DFT results

Formula; Case; Functional; Remark; Result
a-HfO2 (6.7 OH/nm²); "reaction O-H* + Hf(NEtMe)4 → O-Hf(NEtMe)3* + HNEtMe (Hf(NEtMe)4 = tetrakis(ethylmethylamido)hafnium) at a full inhibitor layer of (dimethylamino)trimethylsilane (bound by SiMe3(NMe2) + H* → SiC3H9* + C2H7N; 2.5 per nm²), less one molecule per cell,, surface cell area 1.19 nm², p = 10 Pa"; transition-state theory on HSE06-D3(BJ)//r²SCAN+rVV10; "not checked against measurements; crowded by its periodic images; from a constrained structure, not a true saddle; one patch of a glass that a learned potential made; the top may be a constrained point on the way into the layer; with estimated vibrations"; "common logarithm of the net per-site reaction rate in s⁻¹ at 150 °C, competition from other reactions ignored -0.8; common logarithm of the net per-site reaction rate in s⁻¹ at 250 °C, competition from other reactions ignored -2.3"
a-Al2O3 (7.2 OH/nm²); "reaction MoF6 → MoF5* + F* at a full inhibitor layer of butylphosphonic acid (bound by BuPO3H2 + OH* → PC4H10O3* + H2O; 5.4 per nm²), surface cell area 1.11 nm², p = 10 Pa"; transition-state theory on r²SCAN+rVV10; "not checked against measurements; from a constrained structure, not a true saddle; one patch of a glass that a learned potential made; the final products' energy is unknown; the reference layer relaxed to a lower form; the slab has a lower form; with estimated vibrations"; "common logarithm of the net per-site reaction rate in s⁻¹ at 250 °C, competition from other reactions ignored -49.8; common logarithm of the net per-site reaction rate in s⁻¹ at 400 °C, competition from other reactions ignored -39.0; common logarithm of the net per-site reaction rate in s⁻¹ at 550 °C, competition from other reactions ignored -32.1"